Compound  Case  Theory  Remark  Result
ditantalum boride (211) (I4/mcm)/NaScO2 (10-11) (R-3m) stack  -  r²SCAN+rVV10 with HSE06 band edges  this method failed a lab check: a barrier's change between two metals on one substrate  electron barrier height 1.58 eV; hole barrier height 4.21 eV
lithium iodide (110) (Fm-3m) with a tribarium silicate (112) (I4/mcm) overlayer  -  r²SCAN+rVV10 with HSE06 band edges  -  VBM of Ba3SiO5 relative to LiI 0.48 eV; CBM of Ba3SiO5 relative to LiI 0.46 eV
chromium nitride (100) (Fm-3m) with a silver aluminum selenide (101) (I-42d) overlayer  -  r²SCAN+rVV10 with HSE06 band edges  -  VBM of AgAlSe2 relative to CrN -0.09 eV; CBM of AgAlSe2 relative to CrN 0.60 eV
CaMg2As2 (0001) (P-3m1) with a calcium fluoride (111) (Fm-3m) overlayer  -  r²SCAN+rVV10 with HSE06 band edges  -  VBM of CaF2 relative to CaMg2As2 -6.82 eV; CBM of CaF2 relative to CaMg2As2 0.83 eV
tantalum diboride (10-12) (P6/mmm)/Fe3Al2Si3 (001) (P-1) stack  -  r²SCAN+rVV10  this method failed a lab check: work of separation  work of separation W_sep 4.39 J m-2
PdCoO2 (01-12) (R-3m)/yttrium orthosilicate (10-1) (C2/c) stack  -  r²SCAN+rVV10  this method failed a lab check: work of separation  work of separation W_sep 1.35 J m-2
copper aluminum disulfide (110) (I-42d) with a copper gallium sulfide (110) (I-42d) overlayer  -  r²SCAN+rVV10 with HSE06 band edges  this method missed its lab check  CBM of CuGaS2 relative to CuAlS2 -0.64 eV
SrVO3 on SiGe(001)  -  r²SCAN with HSE06 band edges  this method failed its lab check  electron barrier height 0.69 eV; hole barrier height 0.34 eV
Ba0.5Ca0.5ZrO3/SrHf0.5Ti0.5O3, coherently strained to (001)-oriented SrHf0.5Ti0.5O3  -  a dielectric-dependent hybrid + spin-orbit coupling  this method failed a lab check: barrier for electrons  CBM of SrHf0.5Ti0.5O3 relative to Ba0.5Ca0.5ZrO3 -0.468 eV
Mg on InAlAs2(001)  -  r2SCAN  -  interface energy E_int -0.20 J m-2
niobium nitride (100) (Fm-3m)/Ba2PdF6 (100) (Cmce) stack  -  r²SCAN+rVV10  this method failed a lab check: work of separation  work of separation W_sep 1.31 J m-2
Sr4P2O (001) (I4/mmm) with a boron arsenate (100) (I-4) overlayer  -  r²SCAN+rVV10 with HSE06 band edges  -  VBM of BAsO4 relative to Sr4P2O -4.46 eV; CBM of BAsO4 relative to Sr4P2O 0.38 eV
amorphous alumina covered by Zn3Mo  -  r²SCAN with HSE06 band edges  a learned potential made the glass; doubtful  hole barrier height 4.475 eV
W3Au on amorphous HfO2  -  r²SCAN with HSE06 band edges  a learned potential made the glass; doubtful  hole barrier height 3.733 eV
silver aluminum selenide (110) (I-42d) with an InGaP2 (100) (P-4m2) [zincblende (110)] overlayer, lattice match 2  -  HSE06  this method missed its lab check  VBM of InGaP2 relative to AgAlSe2 0.79 eV; CBM of InGaP2 relative to AgAlSe2 0.28 eV
Rh2Sb on AlGaSb2(001)  -  r2SCAN  -  interface energy E_int 0.00 J m-2
scandium phosphate (100) (I4_1/amd) with a silicon (111) (Fd-3m) overlayer  -  r²SCAN+rVV10 with HSE06 band edges  -  VBM of Si relative to ScPO4 4.90 eV; CBM of Si relative to ScPO4 -0.70 eV
Cmc21 Al4CO4(110) on P63mc AlN(10-10)  -  r²SCAN+rVV10  -  work of separation W_sep 1.64 J m-2; shortest nearest-neighbour distance across the interface 1.83 Å; interface dipole (ID) 0.69 eV
Se in place of As at the interface of Al0.5Ga0.5As on GaAs(001)  1.56×10¹⁴ per cm²  HSE06  -  energy at the As site in bulk GaAs relative to the main interface site 0.07 eV; energy change on moving the impurity from the main interface site to the As site in the first atomic layer of GaAs 0.04 eV; energy difference ΔE (As site in the 2nd Al0.5Ga0.5As atomic plane minus main interfacial site) 0.00 eV; energy at the As site in bulk Al0.5Ga0.5As relative to the main interface site -0.02 eV
amorphous hafnium oxide covered by Au3Ni  -  r2SCAN  a learned potential made the glass; this method failed a lab check: effective work function on HfO₂  effective work function 4.678 eV
zinc oxide (000-1)–AuIn2 interface  -  r2SCAN  -  interface energy E_int 0.79 J m-2
P63/mmc Sm(0001) on C2/m AlNbO4(001)  -  r²SCAN+rVV10 with HSE06 band edges  this method failed a lab check: a barrier's change between two metals on one substrate; 4f levels left out  electron barrier height 0.31 eV; hole barrier height 4.81 eV
Nb3Os on InGaP2(110)  -  r²SCAN with HSE06 band edges  this method failed its lab check  electron barrier height 0.96 eV; hole barrier height 0.78 eV
holmium (0001) (P6_3/mmc)/LaRh2 (111) (Fd-3m) stack  -  r²SCAN+rVV10  -  work of separation W_sep 1.91 J m-2; shortest nearest-neighbour distance across the interface 2.81 Å; Φ(Ho) − Φ(LaRh2) 1.23 eV
amorphous silica covered by BiGa  -  r2SCAN  a learned potential made the glass  effective work function 4.207 eV; vacuum work function of the separated metal slab 4.171 eV; unrelaxed W_sep 0.062 J m-2
aluminum nitride (000-1)–copper disulfide interface  -  r2SCAN  -  interface energy E_int 1.19 J m-2
P in place of Si at the interface of C54-TiSi2(010) on Si(001)  1.35×10¹⁴ per cm²  HSE06  a nearly equal site gives another shift; an idealized interface; the same calculation in r2SCAN failed its lab check  n-SBH shift relative to the undoped interface 0.00 eV
AlGaN2 (100) (Pmc2_1) [wurtzite (11-20)]/hafnium oxide (110) (Fm-3m) stack  -  r²SCAN+rVV10  -  work of separation W_sep 2.10 J m-2; shortest nearest-neighbour distance across the interface 1.78 Å; interface dipole (ID) 1.66 eV
β-Al0.5Ga1.5O3/β-AlGaO3, coherently strained to (010)-oriented β-AlGaO3  -  a dielectric-dependent hybrid + spin-orbit coupling  this method failed a lab check: barrier for holes  VBM of β-Al0.5Ga1.5O3 relative to β-AlGaO3 0.087 eV
PdCu3 (100) (Pm-3m)/iron diphosphide (101) (Pnnm) stack  -  r²SCAN+rVV10  this method failed a lab check: work of separation  work of separation W_sep 3.17 J m-2
Si_Ga at the Pt(001)/GaAs(001) interface  1.56×10¹⁴ atoms/cm²  r2SCAN  a lone dopant may differ; an idealized interface; this method failed its lab check on Si and Ge  energy at the Ga site in bulk GaAs relative to the main interface site 1.85 eV; relative energy ΔE (substituting for Ga in GaAs atomic layer 7, main interface site = 0) 1.48 eV; relative energy ΔE at the substitutional Ga site in the third atomic layer of GaAs (main interface site taken as zero) 0.87 eV; energy change on moving the impurity from the main interface site to the Ga site in the first atomic layer of GaAs 0.00 eV
P213 CoSi(111) on Cmc21 ZrGeTe4(010)  -  r²SCAN+rVV10 with HSE06 band edges  this method failed a lab check: a barrier's change between two metals on one substrate  electron barrier height 0.33 eV; hole barrier height 0.31 eV